DFT results

HfNb5AlSn (space group Pmm2) by r²SCAN → calculated band gap 0.00 eV
Cs2Te2S (space group Cc) by a fit to the RPA's screening (on r²SCAN's bands) → inverse range of the screening 1.10 Å⁻¹